Simulation summary

According to ωB97M-V/C-PCM//B3LYP-D4, the aqueous cleavage of the Si-Si bond of Si(OH)3-SiH(SiH3)2 (a cluster model of silicon) by F⁻ (3 further explicit waters, etchant at 1 mol/L, associative path) (remark: this method missed its lab check; the change with temperature is unreliable) has a decadic logarithm of the Eyring–Polanyi rate per bond in s⁻¹ at 80 °C with etchant at 1 mol dm⁻³ of 5.9.